Computed values

compound  case  functional  remark  result  observed
CuAl2-type Zr2Ni  +1% biaxial strain in the (001) plane  GGA-PBE  -  cell parameter a 6.565 Å; c lattice constant 5.183 Å; mass density 7.172 g/cm3; mean distance to the closest neighbouring atom 2.716 Å; d_min(Zr–first shell) 2.779 Å; maximum distance from Zr to its first-shell neighbors 3.477 Å  unstrained Zr2Ni (CuAl2 (C16) type, I4/mcm): a = 6.483, c = 5.267 Å (298 K); unstrained Zr2Ni (I4/mcm): density 7.234 g/cm³ (single crystal, 293 K)
Ga1 Sb1 Sn1 Te4  nanosheet  GGA-PBE  doubtful: the k-points may have missed a band edge, or a crossing of bands  ionization potential 4.78 eV  -